DFT results

BInPSb (R3m), neutral In vacancy, 28 atoms/cell by PW91 → calculated gap between filled and empty levels 0.000 eV
As$_{2}$Sb$_{2}$Se$_{3}$Te$_{3}$ (Cm), neutral Te vacancy (site 1 of 3), 30 atoms/cell by PBE+D3(BJ) → calculated gap between filled and empty levels 0.000 eV
GeSi$_{5}$ (C2/m) by GFN1-xTB (tight binding) → calculated gap between filled and empty levels 0.181 eV
ordered W$_{0.5}$Mo$_{0.5}$S$_{2}$ (P$\bar{6}$m2), neutral Mo antisite on the S site (next to 3 Mo), 24 atoms/cell by GGA-PBE → calculated gap between filled and empty levels 0.000 eV
Mo$_{4}$S$_{3}$Se$_{3}$Te$_{2}$ (P3m1), Sb substitutional on Mo (site 2 of 4), 25% Sb-doped by SCAN → calculated gap between filled and empty levels 0.000 eV
pyrite-type MgTe$_{2}$, I substitutional on Te, 1/16 substitution by r²SCAN → calculated gap between filled and empty levels 0.775 eV
Cd$_{2}$MgO$_{8}$Zn$_{5}$ (P3m1), neutral Zn antisite on the Cd site (site 2 of 2), 48 atoms/cell by GGA-PBEsol → calculated gap between filled and empty levels 0.038 eV
Cr$_{2}$O$_{4}$Zn (I4$_{1}$/amd), H substitutional on O, 1/16 substitution by PBE0 → calculated gap between filled and empty levels 2.098 eV, net spin moment of the cell 1 μB, largest spin moment on one atom 3.422 μB
HfS$_{4}$Si$_{4}$Zr$_{3}$ (I4mm), neutral Si vacancy, 24 atoms/cell by r²SCAN → calculated gap between filled and empty levels 0.000 eV
MgO$_{8}$W$_{2}$Zn (P2), Ta substitutional on W (site 2 of 2), 1/4 substitution by B3LYP → calculated gap between filled and empty levels 0.000 eV, net spin moment of the cell 1 μB, largest spin moment on one atom 0.150 μB
ordered InSe$_{0.5}$S$_{0.5}$ (P3m1), Bi substitutional on Se (site 1 of 4), 25% Bi-doped by r2SCAN+D3(BJ) → calculated gap between filled and empty levels 0.000 eV
GaGeTe (R$\bar{3}$m), neutral Cu interstitial, 24 atoms/cell by PBE+D3 → calculated gap between filled and empty levels 0.000 eV
GeSSe$_{3}$Sn (P3m1), neutral Se antisite on the Sn site, 24 atoms/cell by r2SCAN+D3(BJ) → calculated gap between filled and empty levels 0.161 eV
ordered Si$_{0.5}$Ge$_{0.375}$Sn$_{0.125}$ (P3m1), neutral Si antisite on the Sn site, 32 atoms/cell by DFT-LDA → calculated gap between filled and empty levels 0.110 eV
ordered CdS$_{0.75}$Se$_{0.25}$ (P3m1), In substitutional on Cd (site 2 of 4), 25% In-doped by PBE+D4 → calculated gap between filled and empty levels 0.000 eV
CrMo$_{3}$S$_{4}$Se$_{4}$ (P3m1) by GGA-PBE → calculated gap between filled and empty levels 0.000 eV
zinc-blende InAs (F-43m) by HSE06+D4 → calculated gap between filled and empty levels 0.137 eV
CdHgSSe (Pmm2), neutral S antisite on the Hg site, 32 atoms/cell by r²SCAN → calculated gap between filled and empty levels 0.364 eV
GaIn$_{5}$N$_{6}$ (P31m), Zn substitutional on In (site 2 of 2), 1/15 substitution by GGA-PBEsol → calculated gap between filled and empty levels 0.000 eV
GeSb$_{4}$SnTe$_{8}$ (P1), neutral native Sb interstitial, 28 atoms/cell by GGA-PBE → calculated gap between filled and empty levels 0.000 eV
Cl$_{6}$CuLi$_{5}$ (P3m1), Cd substitutional on Li (site 2 of 5), 1/15 substitution by GGA-PBE → calculated gap between filled and empty levels 0.096 eV
zinc-blende Si$_{0.5}$Sn$_{0.5}$, neutral Si vacancy, 32 atoms/cell by GGA-PBEsol (remark: doubtful: the moment doesn't fit the electron count, so bands are partly filled on this k-mesh) → calculated gap between filled and empty levels 0.000 eV
BeNaSb (P6$_{3}$/mmc), Al substitutional on Be, -1.6% (0001) epitaxial strain, dopant fraction 1/8 by AM05 → calculated gap between filled and empty levels 0.000 eV
geikielite (MgTiO3) (R-3), P substituting for O, 16.7% P by HSE → calculated gap between filled and empty levels 1.530 eV, net spin moment of the cell 1 μB, largest spin moment on one atom 0.376 μB
AsIn$_{6}$P$_{4}$Sb (Cm) by DFT-LDA → calculated gap between filled and empty levels 0.028 eV
AsGa$_{3}$Sb$_{2}$ (I$\bar{4}$m2), Se substitutional on As, 1/5 substitution by r²SCAN → calculated gap between filled and empty levels 0.000 eV
Cu2ZnSnS4 (I-4), Mn substituting for Cu (site 2 of 2), under -0.8% of biaxial strain in the (001) plane, 25% Mn by GGA-PBE (remark: doubtful: the moment doesn't fit the electron count, so bands are partly filled on this k-mesh) → calculated gap between filled and empty levels 0.000 eV
ordered Ga$_{0.4}$In$_{0.6}$As (Cm), neutral Ga vacancy (site 1 of 2), 40 atoms/cell by GGA-PBEsol → calculated gap between filled and empty levels 0.000 eV
SSe$_{3}$SnZr (P3m1), P substitutional on S, 1/4 substitution by PBE+D3(BJ) → calculated gap between filled and empty levels 0.000 eV
MoSTe$_{3}$W (P$\bar{3}$m1), Sb substitutional on Te (site 1 of 3), 1/18 substitution by DFT-LDA → calculated gap between filled and empty levels 0.000 eV
ordered Si$_{0.875}$Ge$_{0.125}$ (P$\bar{4}$3m), neutral Ge vacancy, 32 atoms/cell by rSCAN (remark: doubtful: the moment doesn't fit the electron count, so bands are partly filled on this k-mesh) → calculated gap between filled and empty levels 0.000 eV
MoSTe (P3m1), P substituting for Te (site 3 of 4), 1 in 12 by DFT-LDA → calculated gap between filled and empty levels 0.000 eV